Relaxed structures from a DFT study of Cu on In's site at the P core of the 30° Shockley partial in InP (F-43m)

They can include metastable forms and reference structures, such as a clean host or a free molecule. Learned potentials proposed many of the starting structures, and made any amorphous part.

The defect in the dipole's cell (CuIn287P288, charge -2), relaxed in r2SCAN:
576
Lattice="22.3452 -20.4671 0.9988 21.172 20.4671 -0.9253 0 0 16.707" pbc="T T T"
P 13.007 9.79 -0.407
In 27.55 7.23 -0.256
P 27.518 9.781 -0.256
In 15.436 10.63 -0.276
In 29.911 10.676 -0.343
P 17.893 6.384 -0.23
P 25.144 6.375 -0.196
In 20.311 7.226 -0.193
P 20.288 9.782 -0.207
In 22.704 10.633 -0.204
P 15.469 13.193 -0.249
P 22.707 13.187 -0.161
In 17.896 14.043 -0.171
In 25.119 14.046 -0.206
In 25.214 3.821 -0.136
P 17.971 16.601 -0.077
P 25.167 16.596 -0.121
In 20.401 17.467 -0.056
In 15.819 0.422 0.027
In 22.93 0.413 0.022
P 13.503 -0.51 0.118
In 27.993 -2.979 0.234
P 11.101 -3.988 0.291
In 13.438 -3.08 0.284
P 30.529 -7.228 0.391
P 32.976 -3.74 0.368
In 11.177 -6.461 0.488
In 32.949 -6.321 0.483
P 8.747 -7.266 0.612
In 6.423 -3.043 0.641
In 35.419 -2.926 0.849
P 6.407 -0.462 0.848
In 4.091 0.453 0.985
P 42.966 -0.44 1.099
In 40.574 0.424 1.167
P 4.416 2.997 1.246
P 35.62 -0.394 1.28
In 6.875 3.815 1.303
P 6.925 6.38 1.422
In 35.925 3.892 1.519
P 9.97 -0.66 1.577
P 35.966 6.441 1.558
In 9.363 7.199 1.613
P 11.889 2.911 1.711
P 33.52 3.128 1.689
In 31.145 7.299 1.703
P 31.128 9.839 1.729
In 11.796 10.671 1.662
In 14.291 3.814 1.837
P 14.243 6.378 1.76
P 28.762 6.389 1.827
In 16.666 7.224 1.848
P 16.656 9.785 1.823
In 26.317 10.638 1.837
P 19.177 2.973 1.95
In 28.824 3.831 1.888
P 21.524 6.376 1.902
In 23.936 7.227 1.892
P 23.907 9.781 1.883
In 19.077 10.633 1.88
P 19.097 13.192 1.92
P 26.313 13.188 1.874
In 21.516 14.047 1.935
P 31.263 -0.452 1.978
P 26.425 2.97 1.956
In 21.589 3.82 1.966
P 21.583 16.604 2.027
In 24.007 17.464 1.985
P 24.171 -0.442 2.108
In 12.22 0.379 2.11
In 19.329 0.42 2.131
In 26.571 0.416 2.07
In 21.941 -16.622 2.25
P 16.933 -0.43 2.178
P 19.531 -17.482 2.298
P 22.007 -14.062 2.336
In 24.425 -13.214 2.342
In 21.987 -6.392 2.339
P 21.923 -3.837 2.262
In 17.069 -2.986 2.293
In 24.334 -2.994 2.269
In 33.509 0.663 2.332
In 17.197 -13.188 2.398
P 24.444 -10.653 2.373
P 17.197 -10.636 2.427
In 19.604 -9.791 2.377
In 26.866 -9.81 2.417
P 19.578 -7.236 2.358
P 26.855 -7.249 2.385
P 14.683 -3.847 2.395
P 29.231 -3.838 2.356
In 9.997 -3.14 2.385
In 31.651 -2.949 2.393
In 14.738 -6.396 2.453
In 29.277 -6.396 2.459
P 31.728 -10.687 2.56
In 12.368 -9.796 2.564
P 12.346 -7.256 2.603
P 34.164 -7.218 2.599
In 7.548 -6.417 2.702
In 36.601 -6.399 2.827
P 7.57 -3.875 2.754
In 7.857 0.393 2.766
P 36.662 -3.839 2.919
In 39.112 -3.008 3.017
P 2.985 -0.44 3.094
P 39.371 -0.458 3.237
In 0.6 0.43 3.159
In 36.981 0.377 3.35
P 8.138 2.909 3.378
P 37.098 2.962 3.572
In 10.59 3.711 3.737
P 10.585 6.303 3.725
In 34.771 7.278 3.665
In 32.379 3.991 3.806
P 32.342 6.517 3.795
In 12.999 7.207 3.83
P 13.007 9.785 3.771
In 29.929 10.671 3.83
P 17.886 6.372 3.949
In 27.557 7.244 3.917
P 27.526 9.796 3.919
In 15.432 10.635 3.901
P 15.458 13.2 3.929
P 15.52 2.965 3.966
P 30.034 2.969 3.964
In 17.944 3.811 4.024
In 25.214 3.825 4.037
P 25.151 6.38 3.978
In 20.305 7.222 3.985
P 20.289 9.78 3.97
In 22.705 10.636 3.974
P 22.722 13.195 4.014
In 17.886 14.042 4.01
In 25.138 14.055 3.975
In 30.12 0.391 4.106
P 22.812 2.97 4.062
P 17.951 16.6 4.112
P 25.203 16.616 4.058
In 20.378 17.462 4.123
P 27.73 -0.451 4.197
P 20.575 -0.438 4.205
In 15.638 0.413 4.229
In 22.967 0.417 4.187
P 23.136 -17.476 4.336
In 25.561 -16.62 4.338
In 20.706 -2.992 4.345
In 18.319 -16.627 4.396
P 25.631 -14.059 4.435
In 20.796 -13.209 4.43
P 23.205 -7.243 4.436
P 18.307 -3.839 4.375
P 25.56 -3.847 4.378
In 27.979 -2.993 4.418
P 13.205 -0.443 4.356
P 18.387 -14.064 4.474
In 28.059 -13.216 4.5
P 20.81 -10.648 4.464
P 28.092 -10.65 4.517
In 15.995 -9.794 4.528
In 23.224 -9.802 4.457
P 15.971 -7.247 4.522
In 18.368 -6.392 4.451
In 25.624 -6.403 4.462
P 32.991 -3.728 4.542
In 13.456 -3 4.468
P 13.596 -10.649 4.621
In 30.52 -9.799 4.628
P 30.533 -7.223 4.567
In 11.116 -6.346 4.67
In 32.954 -6.313 4.658
P 11.038 -3.764 4.665
P 8.732 -7.25 4.794
In 6.459 -3.005 4.882
In 35.46 -2.968 5.02
P 6.753 -0.44 4.982
In 4.313 0.416 5.128
In 33.593 0.656 5.131
P 42.887 -0.443 5.289
In 40.5 0.427 5.37
P 4.45 2.977 5.412
P 35.84 -0.469 5.483
In 6.894 3.804 5.457
P 6.935 6.373 5.584
In 35.951 3.901 5.678
P 35.974 6.449 5.744
In 9.367 7.199 5.782
In 11.796 10.672 5.838
P 11.837 2.879 5.922
P 33.564 3.106 5.863
P 14.228 6.356 5.943
In 31.139 7.307 5.902
P 31.126 9.845 5.915
In 14.266 3.786 6.029
In 28.812 3.836 6.03
P 28.756 6.394 6.001
In 16.654 7.213 6.024
P 16.65 9.776 5.996
In 26.316 10.628 6.017
P 19.186 2.973 6.125
P 26.416 2.971 6.13
In 21.596 3.82 6.142
P 21.526 6.375 6.078
In 23.939 7.224 6.067
P 23.905 9.778 6.06
In 19.074 10.626 6.055
P 19.099 13.186 6.092
P 26.304 13.179 6.061
In 21.518 14.045 6.108
P 31.469 -0.38 6.181
P 21.583 16.604 6.193
In 24.001 17.475 6.157
P 16.958 -0.438 6.279
P 24.144 -0.446 6.301
In 19.349 0.42 6.266
In 26.534 0.417 6.271
In 21.927 -16.618 6.429
P 21.918 -3.839 6.449
P 19.515 -17.48 6.475
P 22.001 -14.058 6.513
In 24.417 -13.203 6.519
P 24.446 -10.643 6.549
P 19.576 -7.235 6.546
In 21.986 -6.394 6.522
P 14.699 -3.855 6.535
P 29.258 -3.815 6.529
In 17.087 -2.993 6.454
In 24.33 -2.996 6.452
In 17.204 -13.185 6.577
P 17.199 -10.633 6.615
In 19.606 -9.79 6.559
In 26.869 -9.8 6.597
P 26.865 -7.238 6.562
In 14.75 -6.408 6.609
In 29.289 -6.379 6.635
In 31.681 -2.905 6.568
In 12.097 0.385 6.56
P 31.729 -10.688 6.734
In 12.374 -9.814 6.706
P 12.353 -7.271 6.705
P 34.162 -7.218 6.776
In 7.538 -6.445 6.908
In 9.935 -3.114 6.915
In 36.598 -6.402 7.017
P 7.528 -3.901 6.993
P 36.65 -3.844 7.127
In 39.093 -2.994 7.207
P 3.014 -0.427 7.185
In 7.689 0.432 7.223
In 0.621 0.432 7.276
P 39.313 -0.441 7.46
In 36.922 0.455 7.604
P 8.093 2.959 7.58
P 9.934 -0.64 7.749
P 37.099 3.01 7.761
In 34.758 7.296 7.845
In 10.563 3.733 7.944
P 10.575 6.319 7.904
P 13.006 9.789 7.947
In 32.364 3.911 7.954
P 32.351 6.462 7.964
In 12.995 7.212 8.009
In 29.912 10.657 8.018
P 15.55 2.971 8.141
P 29.998 3.004 8.129
P 17.894 6.386 8.125
In 27.55 7.227 8.1
P 20.287 9.783 8.147
P 27.516 9.78 8.1
In 15.436 10.629 8.078
P 15.47 13.193 8.104
In 30.176 0.456 8.211
P 22.809 2.967 8.243
In 17.96 3.831 8.196
In 25.215 3.821 8.218
P 25.143 6.375 8.158
In 20.312 7.227 8.161
In 22.703 10.632 8.153
P 22.706 13.187 8.193
In 17.896 14.042 8.183
In 25.119 14.04 8.163
P 25.142 16.594 8.242
P 27.782 -0.434 8.343
P 17.972 16.601 8.277
In 20.402 17.467 8.3
P 20.527 -0.433 8.393
In 15.845 0.432 8.39
In 22.931 0.412 8.376
P 23.142 -17.476 8.502
In 25.569 -16.622 8.499
In 20.688 -2.987 8.525
P 13.512 -0.486 8.498
In 18.332 -16.618 8.583
P 25.634 -14.061 8.6
In 20.8 -13.205 8.611
P 20.817 -10.646 8.641
In 23.23 -9.799 8.637
P 23.213 -7.241 8.613
In 18.351 -6.387 8.631
In 25.631 -6.396 8.638
P 18.283 -3.83 8.564
P 25.574 -3.838 8.552
In 27.993 -2.979 8.587
P 18.392 -14.058 8.655
In 28.065 -13.229 8.668
P 28.092 -10.66 8.691
In 15.977 -9.786 8.708
P 15.947 -7.233 8.708
P 30.529 -7.228 8.744
P 32.976 -3.74 8.721
In 13.539 -3.048 8.658
P 13.567 -10.618 8.81
In 30.518 -9.804 8.803
In 32.95 -6.321 8.836
In 11.185 -6.556 8.856
P 11.215 -4.044 8.868
P 8.74 -7.275 8.982
In 6.371 -3.014 9.107
In 35.419 -2.926 9.202
P 6.403 -0.446 9.224
In 4.072 0.459 9.349
P 42.967 -0.439 9.453
In 40.574 0.423 9.521
P 35.62 -0.394 9.633
P 4.412 3 9.601
In 6.87 3.819 9.665
P 6.924 6.383 9.775
In 35.926 3.892 9.873
P 35.967 6.441 9.914
P 9.978 -0.669 9.994
P 33.521 3.129 10.043
In 9.361 7.201 9.969
In 11.795 10.671 10.017
P 11.887 2.914 10.073
P 14.242 6.379 10.116
In 31.146 7.303 10.06
P 31.129 9.844 10.093
In 14.293 3.815 10.199
In 28.825 3.833 10.242
P 28.763 6.391 10.183
In 16.665 7.225 10.204
In 23.937 7.228 10.248
P 16.655 9.785 10.177
P 23.908 9.782 10.238
In 19.077 10.633 10.235
In 26.319 10.64 10.198
P 26.314 13.19 10.237
P 31.263 -0.452 10.332
P 19.179 2.974 10.306
P 26.426 2.971 10.31
In 21.59 3.821 10.321
P 21.525 6.377 10.257
P 19.097 13.192 10.274
In 21.517 14.047 10.293
In 26.571 0.417 10.424
P 21.581 16.604 10.384
In 24.006 17.463 10.369
P 16.935 -0.428 10.544
P 24.172 -0.441 10.462
In 12.233 0.393 10.514
In 19.331 0.421 10.488
In 21.941 -16.622 10.605
P 21.923 -3.837 10.617
In 24.335 -2.993 10.623
P 19.532 -17.483 10.652
P 22.007 -14.062 10.69
In 24.425 -13.214 10.696
P 24.445 -10.653 10.726
In 19.604 -9.791 10.731
P 19.579 -7.236 10.714
P 26.855 -7.25 10.739
In 21.988 -6.392 10.694
P 29.231 -3.838 10.709
In 17.073 -2.984 10.66
In 31.652 -2.949 10.746
In 33.509 0.662 10.685
In 17.198 -13.188 10.753
P 17.198 -10.636 10.783
In 26.867 -9.811 10.772
In 14.729 -6.392 10.808
In 29.277 -6.396 10.813
P 14.685 -3.839 10.786
P 31.727 -10.686 10.913
In 12.368 -9.783 10.934
In 10.022 -3.132 10.935
P 12.335 -7.24 11.001
P 34.164 -7.218 10.952
In 7.55 -6.416 11.092
P 7.577 -3.873 11.143
In 36.6 -6.399 11.181
In 7.838 0.4 11.169
P 36.661 -3.839 11.272
In 39.111 -3.008 11.371
P 2.981 -0.44 11.458
In 0.598 0.43 11.516
P 39.371 -0.458 11.59
In 36.981 0.377 11.703
P 8.141 2.918 11.733
P 37.098 2.961 11.925
In 34.771 7.282 12.02
In 10.597 3.716 12.112
P 10.584 6.308 12.078
P 13.007 9.786 12.124
In 32.379 3.992 12.159
P 32.343 6.518 12.15
In 12.999 7.208 12.188
In 29.93 10.698 12.194
P 15.52 2.963 12.322
P 30.034 2.97 12.317
P 17.887 6.372 12.304
P 25.154 6.383 12.333
In 20.305 7.222 12.34
In 27.558 7.251 12.273
P 20.29 9.781 12.324
P 27.532 9.802 12.276
In 15.432 10.636 12.255
In 22.707 10.638 12.332
P 15.458 13.2 12.282
In 25.141 14.063 12.346
P 22.813 2.971 12.416
In 17.941 3.811 12.379
In 25.215 3.827 12.391
P 22.725 13.195 12.369
In 17.886 14.042 12.364
P 25.227 16.619 12.42
P 27.73 -0.451 12.55
In 22.968 0.419 12.541
In 30.12 0.391 12.459
P 17.95 16.6 12.466
In 20.376 17.461 12.48
P 20.577 -0.438 12.56
In 15.622 0.408 12.596
P 23.135 -17.476 12.691
In 18.319 -16.627 12.75
In 25.561 -16.62 12.699
P 18.309 -3.838 12.737
P 25.561 -3.847 12.731
In 20.706 -2.991 12.7
P 13.199 -0.443 12.738
P 18.388 -14.064 12.828
P 25.632 -14.058 12.789
In 20.796 -13.209 12.784
P 20.81 -10.648 12.817
In 23.225 -9.802 12.811
P 23.205 -7.243 12.79
In 18.363 -6.391 12.804
In 25.624 -6.403 12.816
In 13.361 -3.021 12.847
In 27.98 -2.993 12.772
In 28.06 -13.218 12.859
P 28.092 -10.651 12.871
In 15.993 -9.788 12.882
P 15.966 -7.242 12.876
P 30.533 -7.223 12.92
P 32.991 -3.728 12.895
P 13.596 -10.648 12.98
In 30.52 -9.798 12.982
In 32.954 -6.313 13.011
In 11.094 -6.225 13.064
P 8.739 -7.232 13.173
P 10.949 -3.668 13.239
In 6.52 -3.034 13.34
In 35.46 -2.968 13.373
P 6.745 -0.448 13.355
In 4.322 0.412 13.492
In 33.594 0.656 13.484
P 42.885 -0.444 13.644
In 40.498 0.427 13.724
P 35.84 -0.47 13.836
P 4.452 2.976 13.768
In 6.899 3.793 13.827
P 6.937 6.367 13.94
In 35.952 3.9 14.031
P 35.975 6.447 14.095
In 9.367 7.2 14.138
P 33.564 3.105 14.216
In 11.795 10.673 14.192
P 11.831 2.854 14.272
P 14.227 6.349 14.296
In 31.139 7.312 14.256
P 16.65 9.774 14.35
P 31.126 9.848 14.269
In 14.247 3.773 14.381
In 28.813 3.838 14.384
P 21.529 6.378 14.431
P 28.757 6.394 14.354
In 16.651 7.21 14.378
In 23.941 7.23 14.42
P 23.913 9.784 14.414
In 19.073 10.625 14.409
In 26.324 10.65 14.372
P 19.098 13.185 14.445
P 26.33 13.197 14.417
P 31.469 -0.381 14.534
P 19.187 2.974 14.478
P 26.416 2.971 14.484
In 21.596 3.822 14.496
In 21.517 14.045 14.461
P 21.584 16.603 14.547
In 24.008 17.465 14.509
P 16.959 -0.439 14.633
In 19.346 0.42 14.62
In 26.534 0.417 14.624
P 24.145 -0.446 14.654
P 19.514 -17.48 14.829
In 21.927 -16.618 14.784
P 21.919 -3.839 14.803
In 17.065 -2.995 14.808
In 24.33 -2.996 14.805
P 22.001 -14.058 14.867
In 17.204 -13.183 14.929
In 24.418 -13.204 14.874
P 24.446 -10.643 14.902
In 19.605 -9.789 14.912
P 19.575 -7.235 14.898
P 26.865 -7.238 14.915
In 21.985 -6.394 14.875
P 14.685 -3.849 14.888
P 29.258 -3.815 14.882
In 31.681 -2.905 14.922
In 11.977 0.321 14.932
P 17.199 -10.632 14.967
In 26.869 -9.801 14.951
In 14.731 -6.395 14.961
In 29.289 -6.379 14.989
P 31.729 -10.687 15.088
In 12.367 -9.79 15.057
P 12.341 -7.257 15.056
P 34.162 -7.218 15.129
In 7.55 -6.324 15.27
Cu 9.955 -3.068 15.267
In 36.597 -6.402 15.37
P 7.781 -3.817 15.35
P 36.649 -3.843 15.48
P 3.01 -0.433 15.539
In 39.092 -2.994 15.561
In 0.622 0.431 15.63
In 7.774 0.394 15.579
P 39.312 -0.441 15.815
P 8.104 2.944 15.939
P 9.912 -0.861 16.026
In 36.921 0.455 15.958
P 37.099 3.01 16.115
In 34.758 7.294 16.194
In 10.564 3.733 16.283
In 32.364 3.91 16.307
P 10.578 6.321 16.257
P 32.351 6.46 16.315
In 12.996 7.213 16.36
P 15.546 2.967 16.49
P 29.998 3.003 16.482
In 17.953 3.828 16.547
In 30.176 0.456 16.564
P 22.809 2.967 16.596
P 20.528 -0.433 16.745
P 27.782 -0.434 16.696
P 23.143 -17.477 16.855
In 18.331 -16.617 16.936
In 25.571 -16.623 16.854
P 18.283 -3.831 16.911
P 25.574 -3.839 16.906
In 20.686 -2.987 16.877
P 18.392 -14.057 17.007
P 25.635 -14.061 16.954
In 20.8 -13.205 16.964
In 28.067 -13.231 17.022
P 28.093 -10.661 17.045
P 20.816 -10.646 16.995
In 23.229 -9.799 16.99
P 23.213 -7.241 16.966
In 18.347 -6.386 16.983
In 25.63 -6.396 16.991
In 15.976 -9.783 17.059
P 15.944 -7.232 17.054
P 13.568 -10.621 17.152
In 30.518 -9.804 17.157
